First-principles data

mBEEF run on BaAgAuF12 (space group Pmm2) (remark: doubtful: it includes the strain energy of another functional's geometry) finished: formation energy referenced to the P-4m2 phases of BaAu2F12 and BaAg2F12 = -0.874 meV per atom